* PbTe(110) deposited on rhombohedral BaTiO3(11-20): r²SCAN+rVV10 work of separation 0.605 J/m², shortest distance across 2.41 Å, interface dipole 0.521 eV